Compound  Symmetry  Method  Result
ZrWN  P31m  MACE-MPA-0 (machine-learned potential)  elastic constant C44 79.46 GPa; Poisson's ratio (Hill average) 0.340; longitudinal speed of sound in a polycrystal 4.865 km/s; transverse speed of sound in a polycrystal 2.393 km/s; elastic Debye temperature 331.5 K
Ba2AgCuP2  P-6m2  HSE  elastic constant C44 33.90 GPa; Poisson's ratio (Hill average) 0.237; longitudinal speed of sound in a polycrystal 4.315 km/s; transverse speed of sound in a polycrystal 2.534 km/s; elastic Debye temperature 286.1 K
VIr2Zn  P4/mmm  PET-MAD-S 1.6 (machine-learned potential)  elastic constant C44 122.0 GPa; Poisson's ratio (Hill average) 0.330; longitudinal speed of sound in a polycrystal 4.751 km/s; transverse speed of sound in a polycrystal 2.394 km/s; elastic Debye temperature 334.0 K
LaCdSi  P63/mmc  PET-OMat-S (machine-learned potential)  elastic constant C44 50.96 GPa; Poisson's ratio (Hill average) 0.255; longitudinal speed of sound in a polycrystal 4.176 km/s; transverse speed of sound in a polycrystal 2.395 km/s; elastic Debye temperature 270.9 K
SrMgZn2Al2  P-3m1  MACE-MPA-0 (machine-learned potential)  elastic constant C44 23.67 GPa; Poisson's ratio (Hill average) 0.257; longitudinal speed of sound in a polycrystal 4.808 km/s; transverse speed of sound in a polycrystal 2.748 km/s; elastic Debye temperature 326.2 K
CaNiBN  P4/nmm  PET-OMAD-S (machine-learned potential)  elastic constant C44 69.02 GPa; Poisson's ratio (Hill average) 0.251; longitudinal speed of sound in a polycrystal 7.414 km/s; transverse speed of sound in a polycrystal 4.274 km/s; elastic Debye temperature 626.9 K
MgLaAg2Ga2  P-3m1  PET-MAD-S 1.6 (machine-learned potential)  elastic constant C44 22.37 GPa; Poisson's ratio (Hill average) 0.330; longitudinal speed of sound in a polycrystal 3.934 km/s; transverse speed of sound in a polycrystal 1.982 km/s; elastic Debye temperature 239.8 K
rubidium dichloroiodide  P63/mmc  GGA-PBEsol  elastic constant C44 -0.16 GPa
NaYBi2O6  R3  SevenNet-0 (machine-learned potential)  elastic constant C44 35.74 GPa; Poisson's ratio (Hill average) 0.310; longitudinal speed of sound in a polycrystal 4.381 km/s; transverse speed of sound in a polycrystal 2.301 km/s; elastic Debye temperature 307.4 K
MgCd2ZnSe4  P3m1  PET-MAD-S 1.6 (machine-learned potential)  elastic constant C44 15.74 GPa; Poisson's ratio (Hill average) 0.337; longitudinal speed of sound in a polycrystal 3.899 km/s; transverse speed of sound in a polycrystal 1.934 km/s; elastic Debye temperature 216.3 K
Zr4AlSn  I422  PET-OMat-S (machine-learned potential)  elastic constant C44 79.10 GPa; Poisson's ratio (Hill average) 0.254; longitudinal speed of sound in a polycrystal 5.316 km/s; transverse speed of sound in a polycrystal 3.054 km/s; elastic Debye temperature 360.3 K
BaNiSn2  R-3m  MACE-MPA-0 (machine-learned potential)  elastic constant C44 32.99 GPa; Poisson's ratio (Hill average) 0.260; longitudinal speed of sound in a polycrystal 3.486 km/s; transverse speed of sound in a polycrystal 1.985 km/s; elastic Debye temperature 218.8 K